* CaAl2Si2-type BaCd2As2: r2SCAN+rVV10 specific isochoric heat capacity c_v at T = 298 K 0.237 J/(g K)
* Sr2Bi2O2Se3 (space group C2/m): r²SCAN d_NN(Bi–O) 2.08 Å, d_NN(Sr–O) 2.47 Å, d_NN(Bi–Se) 2.90 Å
* Zn2In2S5 (space group P63mc), conduction-band electrons: r2SCAN+SOC (remark: The undoped crystal's own electrons and holes change the coefficient by 10 μV/K or more up to 10¹⁸ per cm³ at 600 K and up to 10¹⁹ at 900 K, and the second set's often at heavier doping and lower temperature too. Those values hang on the gap, and on giving electrons and holes the same relaxation time. r2SCAN usually makes a gap too narrow. HSE06 gives these bands a gap of 0.85 eV) Seebeck coefficient at 600 K and a carrier concentration of 1e+18 cm⁻³ -278 μV K⁻¹, Seebeck coefficient at 600 K and a carrier concentration of 1e+19 cm⁻³ -188 μV K⁻¹, Seebeck coefficient at 600 K and a carrier concentration of 1e+20 cm⁻³ -58 μV K⁻¹
* Nd4Si2O7Se3 (space group I41/amd), T/K = 600: r²SCAN median heat-carrier MFP 4.2 nm, median heat-carrier speed 2.3 km s⁻¹, median relaxation time of heat-carrying phonons 2.1 ps
* CuVO4 (space group Imma): r2SCAN+SOC (remark: The undoped crystal's own electrons and holes change the coefficient by 10 μV/K or more up to 10¹⁹ per cm³ at 600 K and up to 10²⁰ at 900 K, and the second set's often at heavier doping and lower temperature too. Those values hang on the gap, and on giving electrons and holes the same relaxation time. r2SCAN usually makes a gap too narrow. HSE06 gives these bands a gap of 1.88 eV) intrinsic carrier conc. (T = 300 K) 4.3e+16 cm^-3, intrinsic carrier conc. (T = 600 K) 9.8e+18 cm^-3, intrinsic carrier conc. (T = 900 K) 7.6e+19 cm^-3
* InPO4·H2O (space group P-1): r²SCAN mean phonon frequency ⟨ω⟩ for In atoms 168 cm-1, mean phonon frequency ⟨ω⟩ for H atoms 1660 cm-1, mean phonon frequency ⟨ω⟩ for P atoms 643 cm-1, mean phonon frequency ⟨ω⟩ for O atoms 494 cm-1
* GdBiO4 (space group P21/c): r²SCAN vibrational Helmholtz free energy at 50 K 58 meV atom⁻¹, vibrational Helmholtz free energy at 100 K 56 meV atom⁻¹, vibrational Helmholtz free energy at 200 K 44 meV atom⁻¹, vibrational Helmholtz free energy at 298 K 25 meV atom⁻¹, vibrational Helmholtz free energy at 600 K -73 meV atom⁻¹, vibrational Helmholtz free energy at 1000 K -258 meV atom⁻¹
* YPSe3S (space group P-1): r2SCAN+rVV10 (remark: without LO-TO splitting) highest Γ-point phonon frequency 581 cm-1